Simulation summary

Formula; Symmetry; System; Method; Remark; out-of-plane strain normal to (0001) [%]
palmierite-type Ba₃Nb₂O₈; R-3m, No. 166; -0.8% isotropic strain within the (0001) plane; r²SCAN; -; 0.544
Sr2Au3Ge; R-3m; -1.5% biaxial strain in the (0001) plane; r²SCAN; -; 1.360
Zr2SSeTe2; P3m1; -3% biaxial strain in the (0001) plane; r2SCAN+rVV10; -; 1.924
InGa₂AlO₆; R-3, No. 148; +1.5% isotropic strain within the (0001) plane; r²SCAN; -; -0.831
AlSb; P6₃/mmc, No. 194; -2% isotropic strain within the (0001) plane; GGA-PBEsol; -; 2.637
CsZn₂BO₃Cl₂; R32, No. 155; -1% isotropic strain within the (0001) plane; HSE; -; 1.262
MgCd2S3; P-3m1; -1% biaxial strain in the (0001) plane; r²SCAN; -; 0.773
Mg₃Mn₃Se₄Te₂; P3m1, No. 156; +3% isotropic strain within the (0001) plane; HSE; not the ground state; -2.459